| compound | space group | theory | result |
|---|---|---|---|
| NbMo2O6 | Pc | r2SCAN+U | density 5.93 g/cm³ |
| CrFeRhGe | F-43m | r2SCAN meta-GGA | density 8.99 g/cm³; energy above competing phases 151 meV/atom; cohesive energy 4.50 eV/atom; states at Fermi level 0.40 per eV per atom |